Crystal	Space group	Case	Theory	Remark	Result
AuSn4	Ccce	uniaxially strained by +2.4% along [001], zero transverse strain	DFT-LDA	-	electronic density of states near the Fermi level (within about 0.2 eV) 0.444 states/eV per atom; σ (uniaxial, tension positive) 2.332 GPa
SrCaRu2O6	I-42m	+2% [100] uniaxial strain	DFT-LDA	-	electronic density of states near the Fermi level (within about 0.2 eV) 0.802 states/eV per atom; strain energy per atom 1.598 meV atom⁻¹; σ (uniaxial, tension positive) 2.695 GPa
Ni3PdGe4	Pm	+4.5% shear strain between [001] and [010]	GGA-PBE	-	electronic density of states near the Fermi level (within about 0.2 eV) 0.359 states/eV per atom; strain energy per atom 5.590 meV atom⁻¹; shear stress 2.635 GPa
CeAgSn	P63mc	-	r²SCAN	doubtful	electronic density of states near the Fermi level (within about 0.2 eV) 1.510 states/eV per atom; spin polarization near the Fermi level 92.99 %
Se	Pm-3m	-	DFT-LDA	-	electronic density of states near the Fermi level (within about 0.2 eV) 0.480 states/eV per atom; Fermi velocity averaged over the Fermi surface 16.41 10⁵ m/s
WNi2Al	Fm-3m	-	r²SCAN	-	electronic density of states near the Fermi level (within about 0.2 eV) 0.593 states/eV per atom; Fermi velocity averaged over the Fermi surface 4.121 10⁵ m/s
TaSTe	P-6m2	-	GGA-PBEsol	-	electronic density of states near the Fermi level (within about 0.2 eV) 1.087 states/eV per atom
Sn2TeS2Se	-	sheet	GGA-PBEsol	-	electronic density of states near the Fermi level (within about 0.2 eV) 0.206 states/eV per atom